compound & symmetry & theory & remark & ratio of bulk modulus to shear modulus & longitudinal sound velocity [km/s] & shear wave velocity [km/s] & Debye velocity [km/s] & Debye temp. [K] & theoretical minimum κL [W/(m·K)] \\
\hline
Gd2HfO5 & C2/c & r²SCAN & - & 2.74 & 5.00 & 2.48 & 2.78 & 340 & 0.93 \\
Ni2Rh3V3 & Immm & r²SCAN & metallic, and in good metals electrons carry most of the heat & 2.38 & 6.19 & 3.22 & 3.60 & 459 & 1.3 \\